Simulation summary

Task: estimate the r2SCAN result for CaPtCuGa2 (space group P4/nmm).
Answer: electronic density of states at the Fermi level N(EF) 0.41 per eV per atom

Task: estimate the r2SCAN result for Li₄CuZnGa₂ (space group P-4m2).
Answer: electronic density of states at the Fermi level N(EF) 0.26 per eV per atom